PBEsol + transition-state theory with r2SCAN vibrations gives Ru2Al3 [I4/mmm] (0.2 at.% excess Ru) (remark: the same calculation in r2SCAN missed its lab check on diffusion in compounds; a lower path may exist; uses lower magnetic states in which it wasn't relaxed) an activation energy for net-transport (non-tracer) diffusion of Ru along the c axis at 300 °C of 3.51 eV, a log₁₀(D_c / cm² s⁻¹) for net Ru transport at 100 °C (non-tracer) of -48.9, a log₁₀(D_c / cm² s⁻¹) for net Ru transport at 300 °C (non-tracer) of -32.4 and a log₁₀(D_c / cm² s⁻¹) for net Ru transport at 400 °C (non-tracer) of -27.8.
PBEsol + transition-state theory with r2SCAN vibrations predicts that Ru2Si [Pnma] (off-stoichiometric, +0.2 at.% Si) (remark: the same calculation in r2SCAN missed its lab check on diffusion in compounds; a lower path may exist) has a local Arrhenius slope at 300 °C, as an activation energy, of the net-transport (not tracer) diffusivity of Ru in the a direction of 2.69 eV, a log10 of the mass-transport (non-tracer) diffusion coefficient of Ru along the a axis in cm²/s at 100 °C of -40.9, a log10 of the mass-transport (non-tracer) diffusion coefficient of Ru along the a axis in cm²/s at 300 °C of -28.2 and a log10 of the mass-transport (non-tracer) diffusion coefficient of Ru along the a axis in cm²/s at 400 °C of -24.7.